Ge2As2Te5 in P-3m1, #164, conduction electrons
functional: HSE06 + spin-orbit coupling
S (900 K, doping 1e+18 cm⁻³): -49 uV/K
S (900 K, doping 1e+19 cm⁻³): -150 uV/K
S (900 K, doping 1e+20 cm⁻³): -253 uV/K
S (900 K, doping 1e+21 cm⁻³): -126 uV/K

Na2TiF6 in P321, electrons
functional: r2SCAN + spin-orbit coupling
remark: The electrons are so heavy that they may hop rather than move in bands, which the calculation assumes
S (900 K, doping 1e+18 cm⁻³): -887 uV/K
S (900 K, doping 1e+19 cm⁻³): -688 uV/K
S (900 K, doping 1e+20 cm⁻³): -490 uV/K
S (900 K, doping 1e+21 cm⁻³): -291 uV/K

Ca5P8 in C2/m, #12, hole-type charge carriers
functional: HSE06 + spin-orbit coupling
S (900 K, doping 1e+18 cm⁻³): 708 uV/K
S (900 K, doping 1e+19 cm⁻³): 510 uV/K
S (900 K, doping 1e+20 cm⁻³): 316 uV/K
S (900 K, doping 1e+21 cm⁻³): 144 uV/K

Ba3HfF10 in Cmcm, #63, hole-type charge carriers
functional: r2SCAN + spin-orbit coupling
remark: The holes are so heavy that they may hop rather than move in bands, which the calculation assumes
S (900 K, doping 1e+18 cm⁻³): 871 uV/K
S (900 K, doping 1e+19 cm⁻³): 673 uV/K
S (900 K, doping 1e+20 cm⁻³): 474 uV/K
S (900 K, doping 1e+21 cm⁻³): 276 uV/K

BeCN2 in I-4m2, holes
functional: r2SCAN + spin-orbit coupling
S (900 K, doping 1e+18 cm⁻³): 747 uV/K
S (900 K, doping 1e+19 cm⁻³): 549 uV/K
S (900 K, doping 1e+20 cm⁻³): 351 uV/K
S (900 K, doping 1e+21 cm⁻³): 165 uV/K

MgSnN2 in I-42d, #122, conduction electrons
functional: HSE06 + spin-orbit coupling
S (900 K, doping 1e+18 cm⁻³): -427 uV/K
S (900 K, doping 1e+19 cm⁻³): -236 uV/K
S (900 K, doping 1e+20 cm⁻³): -86 uV/K

ScSbS3 in P21/m, electrons
functional: HSE06 + spin-orbit coupling
S (900 K, doping 1e+18 cm⁻³): -635 uV/K
S (900 K, doping 1e+19 cm⁻³): -439 uV/K
S (900 K, doping 1e+20 cm⁻³): -244 uV/K
S (900 K, doping 1e+21 cm⁻³): -81 uV/K

Na2SrMg(PO4)2 in C2/c, #15, hole-type charge carriers
functional: HSE06 + spin-orbit coupling
remark: The holes are so heavy that they may hop rather than move in bands, which the calculation assumes
S (900 K, doping 1e+18 cm⁻³): 865 uV/K
S (900 K, doping 1e+19 cm⁻³): 667 uV/K
S (900 K, doping 1e+20 cm⁻³): 469 uV/K
S (900 K, doping 1e+21 cm⁻³): 272 uV/K

Sn2P2Se6 in P2_1/c, #14, conduction electrons
functional: HSE06 + spin-orbit coupling
S (900 K, doping 1e+18 cm⁻³): -623 uV/K
S (900 K, doping 1e+19 cm⁻³): -425 uV/K
S (900 K, doping 1e+20 cm⁻³): -228 uV/K
S (900 K, doping 1e+21 cm⁻³): -63 uV/K

CsB9H14 in P-1, #2, hole-type charge carriers
functional: HSE06 + spin-orbit coupling
remark: The holes are so heavy that they may hop rather than move in bands, which the calculation assumes
S (900 K, doping 1e+18 cm⁻³): 776 uV/K
S (900 K, doping 1e+19 cm⁻³): 578 uV/K
S (900 K, doping 1e+20 cm⁻³): 379 uV/K
S (900 K, doping 1e+21 cm⁻³): 172 uV/K

orthorhombic Al2Mo3O12, conduction electrons
functional: r2SCAN + spin-orbit coupling
remark: The electrons are so heavy that they may hop rather than move in bands, which the calculation assumes
S (900 K, doping 1e+18 cm⁻³): -847 uV/K
S (900 K, doping 1e+19 cm⁻³): -649 uV/K
S (900 K, doping 1e+20 cm⁻³): -450 uV/K
S (900 K, doping 1e+21 cm⁻³): -252 uV/K

ferroelectric Sn2P2S6, hole-type charge carriers
functional: HSE06 + spin-orbit coupling
S (900 K, doping 1e+18 cm⁻³): 748 uV/K
S (900 K, doping 1e+19 cm⁻³): 550 uV/K
S (900 K, doping 1e+20 cm⁻³): 352 uV/K
S (900 K, doping 1e+21 cm⁻³): 154 uV/K

skutterudite IrP3 in Im-3, #204, conduction electrons
functional: r2SCAN + spin-orbit coupling
remark: The undoped crystal's own electrons and holes change the coefficient by 10 μV/K or more up to 10¹⁹ per cm³ at 600 K and up to 10²⁰ at 900 K, and the second set's often at heavier doping and lower temperature too. Those values, of which some even have their sign reversed, hang on the gap, and on giving electrons and holes the same relaxation time. r2SCAN usually makes a gap too narrow. HSE06 gives these bands a gap of 0.78 eV
S (900 K, doping 1e+18 cm⁻³): 121 uV/K
S (900 K, doping 1e+19 cm⁻³): 20 uV/K
S (900 K, doping 1e+20 cm⁻³): -331 uV/K
S (900 K, doping 1e+21 cm⁻³): -180 uV/K

Na2CdSnS4 in I-4, #82, conduction electrons
functional: HSE06 + spin-orbit coupling
S (900 K, doping 1e+18 cm⁻³): -492 uV/K
S (900 K, doping 1e+19 cm⁻³): -296 uV/K
S (900 K, doping 1e+20 cm⁻³): -125 uV/K

calcite-type AlBO3 in R-3c, #167, conduction electrons
functional: r2SCAN + spin-orbit coupling
S (900 K, doping 1e+18 cm⁻³): -697 uV/K
S (900 K, doping 1e+19 cm⁻³): -499 uV/K
S (900 K, doping 1e+20 cm⁻³): -304 uV/K
S (900 K, doping 1e+21 cm⁻³): -130 uV/K

BaMg2Ti2O7 in Imm2, #44, hole-type charge carriers
functional: r2SCAN + spin-orbit coupling
S (900 K, doping 1e+18 cm⁻³): 763 uV/K
S (900 K, doping 1e+19 cm⁻³): 565 uV/K
S (900 K, doping 1e+20 cm⁻³): 367 uV/K
S (900 K, doping 1e+21 cm⁻³): 171 uV/K

LuIrSi in Pnma, #62, hole-type charge carriers
functional: HSE06 + spin-orbit coupling
S (900 K, doping 1e+18 cm⁻³): -13 uV/K
S (900 K, doping 1e+19 cm⁻³): -13 uV/K
S (900 K, doping 1e+20 cm⁻³): -12 uV/K
S (900 K, doping 1e+21 cm⁻³): 1 uV/K

C15b Laves phase MgCu4Sn, conduction electrons
functional: r2SCAN + spin-orbit coupling
remark: The undoped crystal's own electrons and holes change the coefficient by 10 μV/K or more up to 10²¹ per cm³ at 300 K, up to 10²¹ at 600 K and up to 10²¹ at 900 K, and the second set's often at heavier doping and lower temperature too. Those values, of which some even have their sign reversed, hang on the overlap, and on giving electrons and holes the same relaxation time. r2SCAN can close a real gap. HSE06 gives these bands no gap
S (900 K, doping 1e+18 cm⁻³): 17 uV/K
S (900 K, doping 1e+19 cm⁻³): 17 uV/K
S (900 K, doping 1e+20 cm⁻³): 16 uV/K
S (900 K, doping 1e+21 cm⁻³): 9 uV/K

La2Ti2SiO9 in C2/m, #12, conduction electrons
functional: HSE06 + spin-orbit coupling
S (900 K, doping 1e+18 cm⁻³): -730 uV/K
S (900 K, doping 1e+19 cm⁻³): -531 uV/K
S (900 K, doping 1e+20 cm⁻³): -332 uV/K
S (900 K, doping 1e+21 cm⁻³): -122 uV/K

rhombohedral ErOF, hole-type charge carriers
functional: r2SCAN + spin-orbit coupling
S (900 K, doping 1e+18 cm⁻³): 819 uV/K
S (900 K, doping 1e+19 cm⁻³): 620 uV/K
S (900 K, doping 1e+20 cm⁻³): 422 uV/K
S (900 K, doping 1e+21 cm⁻³): 224 uV/K

hexagonal La(OH)3, hole-type charge carriers
functional: HSE06 + spin-orbit coupling
S (900 K, doping 1e+18 cm⁻³): 701 uV/K
S (900 K, doping 1e+19 cm⁻³): 503 uV/K
S (900 K, doping 1e+20 cm⁻³): 309 uV/K
S (900 K, doping 1e+21 cm⁻³): 142 uV/K

Ba3(BO3)2 in R-3c, #167, conduction electrons
functional: r2SCAN + spin-orbit coupling
S (900 K, doping 1e+18 cm⁻³): -728 uV/K
S (900 K, doping 1e+19 cm⁻³): -531 uV/K
S (900 K, doping 1e+20 cm⁻³): -340 uV/K
S (900 K, doping 1e+21 cm⁻³): -171 uV/K

ScAlF6 in Fm-3m, #225, conduction electrons
functional: r2SCAN + spin-orbit coupling
remark: The electrons are so heavy that they may hop rather than move in bands, which the calculation assumes
S (900 K, doping 1e+18 cm⁻³): -925 uV/K
S (900 K, doping 1e+19 cm⁻³): -726 uV/K
S (900 K, doping 1e+20 cm⁻³): -528 uV/K
S (900 K, doping 1e+21 cm⁻³): -328 uV/K

ZnInAlTeSe3 in P1, holes
functional: HSE06 + spin-orbit coupling
S (900 K, doping 1e+18 cm⁻³): 657 uV/K
S (900 K, doping 1e+19 cm⁻³): 460 uV/K
S (900 K, doping 1e+20 cm⁻³): 272 uV/K
S (900 K, doping 1e+21 cm⁻³): 121 uV/K

CuBSeS in I2_12_12_1, #24, hole-type charge carriers
functional: r2SCAN + spin-orbit coupling
S (900 K, doping 1e+18 cm⁻³): 776 uV/K
S (900 K, doping 1e+19 cm⁻³): 578 uV/K
S (900 K, doping 1e+20 cm⁻³): 382 uV/K
S (900 K, doping 1e+21 cm⁻³): 196 uV/K

AlSiSe in R-3m, #166, conduction electrons
functional: HSE06 + spin-orbit coupling
S (900 K, doping 1e+18 cm⁻³): -674 uV/K
S (900 K, doping 1e+19 cm⁻³): -476 uV/K
S (900 K, doping 1e+20 cm⁻³): -281 uV/K
S (900 K, doping 1e+21 cm⁻³): -111 uV/K

Ag4Bi2O5 in Pnna, #52, conduction electrons
functional: r2SCAN + spin-orbit coupling
S (900 K, doping 1e+18 cm⁻³): -710 uV/K
S (900 K, doping 1e+19 cm⁻³): -512 uV/K
S (900 K, doping 1e+20 cm⁻³): -314 uV/K
S (900 K, doping 1e+21 cm⁻³): -118 uV/K

Be2Si2As3P in C2, #5, conduction electrons
functional: HSE06 + spin-orbit coupling
S (900 K, doping 1e+18 cm⁻³): -626 uV/K
S (900 K, doping 1e+19 cm⁻³): -430 uV/K
S (900 K, doping 1e+20 cm⁻³): -243 uV/K
S (900 K, doping 1e+21 cm⁻³): -102 uV/K

BaIn(BF4)F2 in P1, holes
functional: HSE06 + spin-orbit coupling
S (900 K, doping 1e+18 cm⁻³): 803 uV/K
S (900 K, doping 1e+19 cm⁻³): 605 uV/K
S (900 K, doping 1e+20 cm⁻³): 406 uV/K
S (900 K, doping 1e+21 cm⁻³): 208 uV/K

K2Ba3Cu2Sb2S10 in C2/m, #12, conduction electrons
functional: r2SCAN + spin-orbit coupling
S (900 K, doping 1e+18 cm⁻³): -712 uV/K
S (900 K, doping 1e+19 cm⁻³): -517 uV/K
S (900 K, doping 1e+20 cm⁻³): -320 uV/K
S (900 K, doping 1e+21 cm⁻³): -130 uV/K

Y2Ti2O7 in Cmc2_1, #36, conduction electrons
functional: HSE06 + spin-orbit coupling
S (900 K, doping 1e+18 cm⁻³): -784 uV/K
S (900 K, doping 1e+19 cm⁻³): -586 uV/K
S (900 K, doping 1e+20 cm⁻³): -387 uV/K
S (900 K, doping 1e+21 cm⁻³): -184 uV/K

Al(TeO3)F in P2_1/c, #14, hole-type charge carriers
functional: r2SCAN + spin-orbit coupling
S (900 K, doping 1e+18 cm⁻³): 777 uV/K
S (900 K, doping 1e+19 cm⁻³): 579 uV/K
S (900 K, doping 1e+20 cm⁻³): 381 uV/K
S (900 K, doping 1e+21 cm⁻³): 190 uV/K